Calculated properties

The reaction C2H5O* → C2H4 + OH* at a full inhibitor layer of ethanol (bound by EtOH → C2H5O* + H*; 5.1 per nm²) on bare TiSi₂(001) in the C54 phase (surface cell area 1.57 nm²) was studied in RPBE//r²SCAN+rVV10 (remark: r2SCAN+rVV10 missed its lab check on layers' densities and losses; a lower path may exist; the slab has a lower form), where its activation energy (E_act) equals 2.09 eV.
The reaction MoH2(C5H5)* + H2 → MoH3(C5H5)* + H* (with that H on an atom that held the fragment) on amorphous Si3N4 with 4.3 NH2 and 4.3 NH per nm², carrying the product of N-H* + MoCp2H2 → N-MoH2(C5H5)* + CpH (surface cell area 1.16 nm²) was studied in optB88-vdW//r²SCAN+rVV10 (remark: not checked against measurements; its edge-sharing tetrahedra may be unusually reactive; one patch of a glass that a learned potential made; the slab has a lower form), where its TS energy relative to separated reactants equals 0.63 eV and its reaction energy before product desorption, relative to the separated reactants equals -0.01 eV.
Within r²SCAN+rVV10, the reaction AlH3(NMe3) → AlH2(NMe3)* + H* (AlH3(NMe3) = trihydrido(trimethylamine)aluminium) at a full inhibitor layer of (dimethylamino)trimethylsilane (bound by SiMe3(NMe2) → SiC5H14N* + ½ H2; 1.9 per nm²) on bare Ru(0001) (1.57 nm² cell) (remark: may include the layer's own decomposition; the inhibitors move aside, over an unknown barrier) is found to have a Bader atomic charge of the Al atom taking part in the reaction, at the transition state of 2.19 e.
The reaction Y(MeCp)3 → C18H20Y* + H* (by C-H scission, on the surface's metal atoms; Y(MeCp)3 = tris(methylcyclopentadienyl)yttrium) at a full inhibitor layer of aniline (bound by aniline → C6H6N* + ½ H2; 4.5 per nm²), less one molecule per cell, on clean TiN(100) (surface cell area 1.78 nm², p = 10 Pa) was studied in transition-state theory on r²SCAN+rVV10 (remark: not checked against measurements; a higher saddle may lie on the way; assumes that the H is carried off; no saddle was found; other bonds change too; the products lie above the transition state; with estimated vibrations), where its lg(r_net / s⁻¹) per site, competing pathways excluded, T = 150 °C equals -9.9, its lg(r_net / s⁻¹) per site, competing pathways excluded, T = 250 °C equals -8.3 and its lg(r_net / s⁻¹) per site, competing pathways excluded, T = 350 °C equals -7.1.
Within rev-vdW-DF2//r²SCAN+rVV10, the reaction Ru(EtCp)2 → Ru(EtCp)* + EtCp* (Ru(EtCp)2 = bis(ethylcyclopentadienyl)ruthenium) on bare Ir(111) (1.02 nm² cell) (remark: r2SCAN+rVV10 missed its lab check on barriers; a higher saddle may lie on the way; crowded by its periodic images) is found to have a TS energy relative to separated reactants of -1.91 eV.
Within r²SCAN+rVV10, the reaction Ru(tmm)(CO)3 → RuC7H6O3* (in which the surface's O-H bond parts; Ru(tmm)(CO)3 = tricarbonyl(trimethylenemethane)ruthenium) at a full inhibitor layer of butanethiol (bound by BuSH + OH* → C4H9S* + H2O; 5.8 per nm²) on hydroxylated hexagonal La2O3(0001), with 10.0 OH per nm² (1.20 nm² cell) (remark: not checked against measurements; from a constrained structure, not a true saddle; the slab has a lower form; the surface has many forms, and lower ones may exist) is found to have a TS energy relative to separated reactants of 5.21 eV, an activation barrier relative to the adsorbed state of 5.59 eV and an inhibitor-induced shift in transition-state energy (inhibited minus uninhibited surface, each at its best site) of 5.40 eV.
Within transition-state theory on rev-vdW-DF2//r²SCAN+rVV10, the reaction Si(NCO)4 → Si(NCO)3* + NCO* at a full inhibitor layer of butanethiol (bound by BuSH → C4H9S* + ½ H2; 6.1 per nm²), less one molecule per cell, on bare Cu(111) surface (surface cell area 1.48 nm², p = 10 Pa) (remark: not checked against measurements; a higher saddle may lie on the way; from a constrained structure, not a true saddle; with estimated vibrations) is found to have a lg(k/s⁻¹) for the reaction starting from the adsorbed state, 250 °C of -16.5.
Within transition-state theory on rev-vdW-DF2//r²SCAN+rVV10, the reaction MoO2Cl2 → MoO2Cl* + Cl* at a full inhibitor layer of tris(dimethylamino)(methyl)silane (bound by SiMe(NMe2)3 → SiC5H15N2* + C2H6N*; 1.3 per nm²), less one molecule per cell, on bare Mo(110) surface (surface cell area 1.54 nm², p = 10 Pa) (remark: not checked against measurements; an upper limit; with estimated vibrations) is found to have a lg(r_net / s⁻¹) per site, competing pathways excluded, T = 250 °C of 4.2, a lg(r_net / s⁻¹) per site, competing pathways excluded, T = 400 °C of 4.2 and a lg(r_net / s⁻¹) per site, competing pathways excluded, T = 550 °C of 4.1.
Tetraisopropoxohafnium adsorbed on a full inhibitor layer of aniline (bound by aniline → C6H6N* + ½ H2; 2.7 per nm²) on bare W(110) surface (surface cell area 1.48 nm²) was studied in r²SCAN+rVV10 (remark: not checked against measurements), where its molecular adsorption energy (negative if bound) equals -1.38 eV.
Within transition-state theory on HSE06-D3(BJ)//r²SCAN+rVV10, the reaction Mo(NtBu)2(NMe2)* + H2 → MoH(NtBu)(NHtBu)(NMe2)* on wurtzite CoO(0001) with 5.7 bridging OH per nm² (a model of cobalt's native oxide), carrying the product of O-H* + Mo(NtBu)2(NMe2)2 → O-Mo(NtBu)2(NMe2)* + HNMe2 (surface cell area 1.40 nm², p = 10 Pa) (remark: not checked against measurements; the reference surface relaxed to a lower form) is found to have an Arrhenius activation energy for reaction from the adsorbed state (250 °C) of 1.12 eV, a lg(k/s⁻¹) for the reaction starting from the adsorbed state, 250 °C of -1.0, a log k_b (base 10, backward reaction, s⁻¹) at 250 °C of 2.1 and a log₁₀ of the forward reaction rate per surface site (s⁻¹) at 250 °C, back reaction ignored of -8.2.
The reaction Hf(NO3)4 → Hf(NO3)3* + NO3* at a full inhibitor layer of acetic acid (bound by AcOH + OH* → C2H3O2* + H2O; 6.7 per nm²), less one molecule per cell, on non-crystalline HfO₂ with 6.7 surface OH groups per square nanometer (surface cell area 1.19 nm², p = 10 Pa) was studied in transition-state theory on ωB97M-V//r²SCAN+rVV10 (remark: not checked against measurements; an unconfirmed saddle; one patch of a glass that a learned potential made; the product can fall back, so it assumes a further step that takes 1 s; with estimated vibrations), where its lg(r_net / s⁻¹) per site, competing pathways excluded, T = 150 °C equals -8.1, its lg(r_net / s⁻¹) per site, competing pathways excluded, T = 250 °C equals -7.4 and its lg(r_net / s⁻¹) per site, competing pathways excluded, T = 350 °C equals -8.8.
Within rev-vdW-DF2//r²SCAN+rVV10, the reaction Ru(dmpd)* + H2 → RuH* + Hdmpd on amorphous MoO3 with 4.1 OH per nm² (a model of molybdenum's native oxide), carrying the product of O-H* + Ru(dmpd)2 → O-Ru(dmpd)* + Hdmpd (surface cell area 1.46 nm²) (remark: not checked against measurements; its electronic state is in doubt; one patch of a glass that a learned potential made; the precursor's own reaction is doubtful) is found to have a ΔE, separated reactants → separated products of 1.98 eV.
The reaction [C6H5O]* + HfCl4 → Cl* + [C6H5O]HfCl3 at a full inhibitor layer of phenol (bound by phenol + OH* → C6H5O* + H2O; 4.1 per nm²), less one molecule per cell, on non-crystalline SiO₂ with 4.1 surface OH groups per square nanometer (surface cell area 1.45 nm²) was studied in HSE06-D3(BJ)//r²SCAN+rVV10 (remark: not checked against measurements; one patch of a glass that a learned potential made; the slab has a lower form), where its reaction energy before product desorption, relative to the separated reactants equals -0.26 eV and its ΔE, separated reactants → separated products equals 0.68 eV.
Within r²SCAN+rVV10, the reaction Mo(C6H6)2 → C12H11Mo* + H* (by C-H scission, on the surface's metal atoms) on bare cubic TaN(100), distorted (1.54 nm² cell) (remark: this method missed its lab check on barriers; a structure isn't fully relaxed; the ideal slab's distortion is peculiar to this cell; the saddle may be that of another motion) is found to have a TS energy relative to separated reactants of 0.57 eV.
Within transition-state theory on optB88-vdW//r²SCAN+rVV10, the reaction O-H* + SiMe3(NMe2) → O-SiMe3* + HNMe2 (SiMe3(NMe2) = (dimethylamino)trimethylsilane) on non-crystalline Ta₂O₅ with 4.7 surface OH groups per square nanometer (surface cell area 1.27 nm², p = 10 Pa) (remark: not checked against measurements; one patch of a glass that a learned potential made; the slab has a lower form) is found to have an Arrhenius activation energy for desorption of the gaseous product at 250 °C of 0.44 eV.
Within transition-state theory on rev-vdW-DF2//r²SCAN+rVV10, the reaction MoCl5 → MoCl4* + Cl* (opening one of the surface's Si-Si bonds) on Si(100)-(2×1) with Cl-Si-Si-Cl surface dimers (one Cl per dimer atom) (surface cell area 1.18 nm², p = 10 Pa) (remark: this method missed its lab check on sticking probabilities; a spin crossing wasn't calculated; an upper limit; with estimated vibrations) is found to have a lg(k/s⁻¹) for the reaction starting from the adsorbed state, 250 °C of -6.0.
The reaction O-H* + Zr(NMe2)4 → O-Zr(NMe2)3* + HNMe2 (Zr(NMe2)4 = tetrakis(dimethylamido)zirconium) at a full inhibitor layer of aniline (bound by aniline + OH* → C6H6N* + H2O; 2.3 per nm²), less one molecule per cell, on hydroxylated m-ZrO₂(1̄11), bridging OH coverage 4.5 nm⁻² (surface cell area 1.33 nm²) was studied in r²SCAN+rVV10 (remark: other bonds change too), where its Bader atomic charge of the H atom taking part in the reaction, at the transition state equals 0.55 e, its Bader atomic charge of the Zr atom taking part in the reaction, at the transition state equals 2.55 e and its Bader atomic charge of the N atom taking part in the reaction, at the transition state equals -1.24 e.
Within transition-state theory on r²SCAN+rVV10, MoCl5 adsorbed on a full inhibitor layer of (dimethylamino)trimethylsilane (bound by SiMe3(NMe2) → SiC5H14N* + ½ H2; 0.9 per nm²) on bare NiSi(010) surface, indexed in Pnma with b as the shortest axis (surface cell area 1.13 nm², p = 10 Pa) (remark: not checked against measurements; the slab has a lower form; with estimated vibrations) is found to have a log10(θ) at adsorption-desorption equilibrium for the intact molecule, 400 °C, reactions ignored of 0.0.
Within rev-vdW-DF2//r²SCAN+rVV10, the reaction N-H* + Hf(OtBu)4 → N-Hf(OtBu)3* + tBuOH (Hf(OtBu)4 = tetrakis(tert-butoxo)hafnium) on amorphous Si₂N₂O (1.7 NH₂/nm², 3.4 OH/nm², 3.4 NH/nm²) (surface cell area 1.18 nm²) (remark: r2SCAN+rVV10 missed its lab check on barriers; crowded by its periodic images; its edge-sharing tetrahedra may be unusually reactive; one patch of a glass that a learned potential made; the slab has a lower form) is found to have a TS energy relative to separated reactants of -0.39 eV.
Within transition-state theory on rev-vdW-DF2//r²SCAN+rVV10 (no better than guessing on published processes), the initial uptake of (cyclopentadienyl)tris(dimethylamido)hafnium with no inhibitor on bare Cu(111) compared with bare amorphous HfO₂ (10 Pa precursor partial pressure) (remark: this method missed its lab check on sticking probabilities; first steps on ideal surfaces, not a film's selectivity; one patch of a glass that a learned potential made; this approach missed its lab check on selectivity; uptake on Cu(111) may be too high; uptake on bare HfO2 may be too high) is found to have a log10 uptake-rate selectivity of Cu(111) over bare HfO₂ at 150 °C of -1.6, a log10 uptake-rate selectivity of Cu(111) over bare HfO₂ at 250 °C of -2.5 and a log10 uptake-rate selectivity of Cu(111) over bare HfO₂ at 350 °C of -3.1.
The reaction Si3H8 → SiH(SiH3)2* + H* (with one of the surface's OH pulled off it and onto the Si in the product's settled form, so that the unit has no bond to the surface) on amorphous Al2O3 with 7.2 OH per nm² (1.11 nm² cell, gas at 10 Pa) was studied in transition-state theory on optB88-vdW//r²SCAN+rVV10 (remark: r2SCAN+rVV10 missed its lab check on sticking probabilities; a higher saddle may lie on the way; includes a surface proton's move; one patch of a glass that a learned potential made; the slab has a lower form; with estimated vibrations), where its lg(k/s⁻¹) for the reaction starting from the adsorbed state, 250 °C equals -3.5.
Within transition-state theory on optB88-vdW//r²SCAN+rVV10 (no better than guessing on published processes), the initial uptake of bis(cyclopentadienyl)ruthenium with no inhibitor on bare Ru(0001) versus α-cristobalite SiO2(101) with 4.9 Cl per nm² (precursor at 10 Pa) (remark: r2SCAN+rVV10 missed its lab check on sticking probabilities; first steps on ideal surfaces, not a film's selectivity; the limits are for a further step that takes 1 s or no time; this approach missed its lab check on selectivity; uptake on Ru(0001) may be too high) is found to have a lower limit of log10 of the uptake rate on Ru(0001) over that on chlorinated cristobalite (150 °C) of 66.0, a lower limit of log10 of the uptake rate on Ru(0001) over that on chlorinated cristobalite (250 °C) of 54.3, a lower limit of log10 of the uptake rate on Ru(0001) over that on chlorinated cristobalite (350 °C) of 46.3, a upper limit of log10 of the uptake rate on Ru(0001) over that on chlorinated cristobalite (150 °C) of 71.5, a upper limit of log10 of the uptake rate on Ru(0001) over that on chlorinated cristobalite (250 °C) of 60.9 and a upper limit of log10 of the uptake rate on Ru(0001) over that on chlorinated cristobalite (350 °C) of 53.7.
Within transition-state theory on r²SCAN+rVV10 (no better than guessing on published processes), the initial uptake of MoOCl4 with no inhibitor on TiN(111), with a full layer of NH in the places of the next N versus amorphous SiO2 with 4.1 OH per nm² (10 Pa precursor partial pressure) (remark: this method missed its lab check on sticking probabilities; first steps on ideal surfaces, not a film's selectivity; one patch of a glass that a learned potential made; the slab has a lower form; this approach missed its lab check on selectivity; uptake on NH-covered TiN may be too high) is found to have a log10 relative uptake rate of TiN with a NH adlayer with respect to SiO₂ at 250 °C of 1.2, a log10 relative uptake rate of TiN with a NH adlayer with respect to SiO₂ at 400 °C of 1.8 and a log10 relative uptake rate of TiN with a NH adlayer with respect to SiO₂ at 550 °C of 2.3.
The reaction Si-H* + HfCp(NMe2)3 → Si-NMe2* + HfH(C5H5)(NMe2)2 (HfCp(NMe2)3 = (cyclopentadienyl)tris(dimethylamido)hafnium) on H-terminated 4H-SiC(0001) (one H per surface Si atom) (surface cell area 0.98 nm², p = 10 Pa) was studied in transition-state theory on HSE06-D3(BJ)//r²SCAN+rVV10 (remark: r2SCAN+rVV10 missed its lab check on sticking probabilities; on the hexagonally stacked one of this polytype's two terraces; with estimated vibrations), where its lg(r_net / s⁻¹) per site, competing pathways excluded, T = 150 °C equals -26.8, its lg(r_net / s⁻¹) per site, competing pathways excluded, T = 250 °C equals -22.5, its lg(r_net / s⁻¹) per site, competing pathways excluded, T = 350 °C equals -19.6 and its lg(r_net / s⁻¹) per site, competing pathways excluded, T = 450 °C equals -17.4.